We ran HSE06 + one-dimensional multiphonon theory on Ni on Y's site in cubic Y2O3 (Ia-3) (on the Y site with 6 O neighbours at a mean 2.28 Å, net spin 0 μB at charge +1 and 1 μB at charge 0) (remark: a lower electronic state was found; the host also self-traps holes; such values missed their lab check badly, and real capture can be far faster) and found that its direct multiphonon hole capture cross-section at 300 K, charge state 0 is 1.9e-16 cm², its direct multiphonon hole capture cross-section at 150 K, charge state 0 is 2.5e-16 cm², its direct multiphonon hole capture cross-section at 450 K, charge state 0 is 1.6e-16 cm², its hole trapping coefficient at 300 K via direct multiphonon emission, trap charge state 0 prior to capture is 1.3e-09 cm³/s and its activation energy of the hole capture cross section near 300 K for charge state 0 is -0.01 eV.

When the Mg$_{\mathrm{In}}$ defect in bixbyite In$_{2}$O$_{3}$ (Ia-3) (on the In site with 6 O neighbours at a mean 2.19 Å, net spin 2 μB at charge +1 and 1 μB at charge 0) is calculated with HSE06 + one-dimensional multiphonon theory (remark: the same atoms are lower as another defect; the host also self-traps holes; from an extrapolated curve; such values missed their lab check badly, and real capture can be far faster), the direct multiphonon hole capture cross-section at 300 K, charge state 0 is 2.1e-15 cm², the direct multiphonon hole capture cross-section at 150 K, charge state 0 is 1.5e-15 cm², the direct multiphonon hole capture cross-section at 450 K, charge state 0 is 2.6e-15 cm², the hole trapping coefficient at 300 K via direct multiphonon emission, trap charge state 0 prior to capture is 1.1e-08 cm³/s and the activation energy of the hole capture cross section near 300 K for charge state 0 is 0.01 eV.